DFT results

Ni₃CoB₄ in Pm by DFT (PBEsol) => mass density 7.416 g/cm^3, mean NN distance 1.943 angstrom, lattice constant a 3.901 angstrom, cell length b 2.962 angstrom, length of lattice vector c 5.391 angstrom, ∠(a, c) of the conventional cell 90.41 °